Computed values

The (10-11) surface of CaZn4Te5 [P3m1] was studied in r2SCAN+rVV10 (remark: perhaps lowered by a distortion), where its specific surface energy equals 0.37 J/m^2. Within r2SCAN, the (10$\bar{1}$1) face of Ca$_4$RuO$_6$ [No. 167] is found to have a specific surface energy of 1.25 J/m^2. Within r2SCAN+rVV10, the (112) face of La$_5$Ge$_3$N [No. 140] is found to have a specific surface energy of 0.99 J/m^2. Within r2SCAN, the (110) surface of Mg2BN2Cl [C2/c] is found to have a specific surface energy of 0.78 J/m^2. Within r2SCAN, the (100) surface of RuAsSe [P21/c] is found to have a specific surface energy of 1.03 J/m^2. Within r2SCAN+rVV10, the (011) face of LaI$_3$ [No. 63] is found to have a specific surface energy of 0.22 J/m^2. The (110) surface of Ga2SbP [P-4m2] was studied in r2SCAN, where its specific surface energy equals 0.77 J/m^2. The (001) face of Sr$_2$Pd$_3$As$_3$ [No. 71] was studied in r2SCAN, where its specific surface energy equals 0.88 J/m^2. The (010) face of Sc$_2$W$_3$Al$_2$Si$_2$ [No. 62] was studied in r2SCAN, where its specific surface energy equals 2.15 J/m^2. The (010) surface of Ca5Al2Si3O14 [C2/c] was studied in r2SCAN, where its specific surface energy equals 1.28 J/m^2. Within r2SCAN, the (100) surface of La7LuTa8O8N16 [Cm] is found to have a specific surface energy of 1.49 J/m^2. Within r2SCAN+rVV10, the (111) surface of Zr3Cu3O [Fd-3m] is found to have a specific surface energy of 1.96 J/m^2. Within r2SCAN, the (221) face of Sc$_3$AlB [No. 221] is found to have a specific surface energy of 1.58 J/m^2. Within r2SCAN+rVV10, the (111) surface of Ag2CdSiTeS3 [Cm] is found to have a specific surface energy of 0.46 J/m^2. Within r2SCAN, the (01$\bar{1}$8) face of Mg$_4$NiRh$_3$ [No. 166] (spin-unpolarized) is found to have a specific surface energy of 1.66 J/m^2. The (103) face of CuZn$_2$GaSe$_4$ [No. 82] was studied in r2SCAN, where its specific surface energy equals 0.53 J/m^2.